Computed values

compound	case	functional	remark	Mo–H bond length [angstrom]	shortest Mo-Mo bond distance [angstrom]	longest Mo–Mo bond [angstrom]	Mo–O(ads) bond length [angstrom]
bare Mo(110)	surface Mo atom (bonded to H and 10 Mo, and to O of the adsorbate; 0.1 Å above the adsorbate-free surface's top heavy atom) beside reacted H2O (split into OH (on Mo) and H (on Mo)), coverage 0.89 per nm²	r2SCAN+rVV10	other products may be lower	1.92	2.69	3.15	2.23